crystal	case	method	remark	result
BSG (Si30B8O72, B:Si = 4:15)	reaction B-O + H2 → B-H + H-O of one molecule with one B-O bond, at one 1.37 Å bond picked for a low transition state, with the attacked B bonded to 3 O, and the leaving O to 1 B and 1 Si at an angle of 125° to the bond, before the molecule comes	r²SCAN+rVV10	the glass is a bond-switching model	net Bader charge of the boron atom under attack 2.42 e; Bader effective charge of the departing O atom -1.63 e
a-SiBCN containing 8 at.% H (Si28B24N54C8H10 cell)	reaction B-N + HBr → B-Br + H-N of one molecule with one B-N bond, at one 1.43 Å bond picked as typical, with the attacked B bonded to 2 N and 1 C, and the leaving N to 2 B and 1 Si at angles of 107° and 120° to the bond, in the product	r²SCAN+rVV10	the glass is a bond-switching model; other bonds change too; the attacked bond doesn't fully break	net Bader charge of the boron atom under attack 2.02 e; Bader effective charge of the departing N atom -1.98 e; partial charge (Bader) on the molecule's Br -0.52 e; Bader charge q(H) of the transferred atom 0.44 e